{"compound": "Nb5AlAs2", "space_group": "I4/mcm, no. 140", "method": "r2SCAN meta-GGA", "volume [Å³ per atom]": 16.6}
{"compound": "Ba3Pb2ThO9", "space_group": "P-3m1", "method": "r2SCAN meta-GGA", "volume [Å³ per atom]": 16.9}